Calculated properties

LaIrSi (P213); PBEsol + SOC; resistivity rise at 300 K 0.36 % per K; resistivity at 77 K 17 μΩ cm; resistivity of 8nm wire along best of three axes at 300 K 120 μΩ cm; current weighted mean free path at 300 K 4.8 nm; Drude lifetime at 300 K 12 fs; electronic thermal conductivity by Wiedemann Franz at 300 K 8.2 W/(m K)